crystal, space group, method, orientationally averaged effective hole mass (harmonic average) [m_0]
monoclinic YSc2InN4, P2/m, r²SCAN, 0.437
tetragonal BaAl2HfO6, P4/mmm, GGA-PBEsol, 1.997